formula	system	method	remark	electron affinity [eV]
GeSb2Se4	nanosheet	DFT-LDA	doubtful	4.95
Ga2TeSe	sheet, two layers, parallel, Te over a hollow	LDA+SOC	doubtful	4.80
Bi2Te3	sheet, two layers, turned 180°, Te over a deeper Te	rSCAN	doubtful	4.27
WTe2	nanosheet, bilayer, parallel stacking, Te above a hollow site	HSE06 hybrid DFT	doubtful	3.42